{"compound": "Ni₆ZnCdO₁₄", "space_group": "No. 146", "method": "GAM", "remark": "doubtful", "orientationally averaged effective hole mass (harmonic average) [m_0]": 7.492}
{"compound": "NaSnF₂Br", "space_group": "No. 11", "method": "PBEsol", "remark": "doubtful", "orientationally averaged effective hole mass (harmonic average) [m_0]": 1.220}
{"compound": "ScOCl", "space_group": "No. 59", "system": "freestanding sheet, 1 layer", "method": "r2SCAN+D3(BJ)", "remark": "doubtful: two programs disagree under rVV10", "orientationally averaged effective hole mass (harmonic average) [m_0]": 1.875}
{"compound": "Hf₂S₂TeSe", "system": "freestanding sheet", "method": "PBEsol", "remark": "doubtful: the gap is so narrow that the bands may be inverted", "orientationally averaged effective hole mass (harmonic average) [m_0]": 0.238}
{"compound": "In₂GaAlSe₆", "space_group": "No. 15", "method": "r2SCAN+rVV10", "orientationally averaged effective hole mass (harmonic average) [m_0]": 1.171}
{"compound": "Na2Sc2TiSn3O12", "space_group": "R3", "method": "r2SCAN", "remark": "doubtful", "orientationally averaged effective hole mass (harmonic average) [m_0]": 4.732}
{"compound": "Cs4Rb4Te3Se", "space_group": "I4mm", "method": "r2SCAN", "remark": "doubtful", "orientationally averaged effective hole mass (harmonic average) [m_0]": 3.536}
{"compound": "NiRe₂O₈", "space_group": "No. 164", "system": "freestanding sheet, 2 layers", "method": "vdW-DF2", "orientationally averaged effective hole mass (harmonic average) [m_0]": 2.590, "highest spin magnetic moment among all atomic sites [μ_B]": 1.618}
{"compound": "SnC7", "space_group": "P-43m", "method": "LDA", "orientationally averaged effective hole mass (harmonic average) [m_0]": 0.372}
{"compound": "La₂LuScO₆", "space_group": "No. 156", "method": "SOGGA", "remark": "doubtful", "orientationally averaged effective hole mass (harmonic average) [m_0]": 2.316}
{"compound": "Sc₃Al₂As₃Se₃", "space_group": "No. 25", "method": "r2SCAN", "remark": "doubtful", "orientationally averaged effective hole mass (harmonic average) [m_0]": 1.258}
{"compound": "RbSr₂BiO₅", "space_group": "No. 71", "method": "r2SCAN", "remark": "doubtful", "orientationally averaged effective hole mass (harmonic average) [m_0]": 2.656}